When N diffusion along the Σ5 (210)[001] symmetric tilt grain boundary in fcc Au is calculated with RPBE (remark: the same calculation in r2SCAN missed its lab check; may depend on the cell's width), the N_i migration barrier, [1-20] direction is 0.47 eV. When an O atom (bonded to 4 In; 3.19 Å from the defect) at an O vacancy with one H 3.1 Å away (charge -1; as H on metal; the missing O was bonded to 3 In; the metals nearest to the vacant site are In at 1.5 Å, In at 2.1 Å, In at 2.4 Å, Zn at 2.4 Å and In at 3.6 Å) in amorphous In-Zn oxide (In:Zn = 2:1) is calculated with r2SCAN (remark: such values missed their lab check; a learned potential made the glass; it may ionize in a larger cell; metals trap two of the electrons, and in HSE06 such forms are almost never as stable as charge +1; includes a lasting rearrangement of the glass), the NQCC C_Q for ¹⁷O is -1.70 MHz and the quadrupolar asymmetry parameter ηQ is 0.55.